DFT results

* hydroxylated α-Al$_2$O$_3$(0001), with 15.3 bridging OH per nm², reaction O-H* + Al(OMe)3 → O-Al(OMe)2* + MeOH (first ligand exchange), in-plane supercell area of 1.37 nm²: r²SCAN+rVV10 (remark: this method missed its lab check on barriers; the path ends above the lowest product, and the step's own rise may be far lower) overall activation energy (maximum energy increase from any state to any later state, including desorption) 1.24 eV
* amorphous oxide of Ga and Zn in the atomic ratio 1:5, O atom (of a hydroxyl; neighbours Zn at 2.02 Å (which has 4 O), Zn at 2.06 Å (5 O), Zn at 2.06 Å (4 O); H at 0.975 Å; 0.97 Å from the defect) at interstitial H (charge +1; as a hydroxyl; nearest metals Zn at 2.4 Å, Zn at 2.4 Å, Zn at 2.5 Å, Zn at 2.6 Å and Zn at 2.8 Å): r2SCAN (remark: not checked against measurements; a learned potential made the glass; includes a lasting rearrangement of the glass; without the cell's charged background, about 0.2 eV higher per unit of positive charge; with the core hole its sign may differ) ΔE$_B$(O 1s, initial state) with respect to the pristine-film O average 0.94 eV, initial-state O 1s core-level shift (CLS) from the same atom's binding energy in the pristine structure 0.69 eV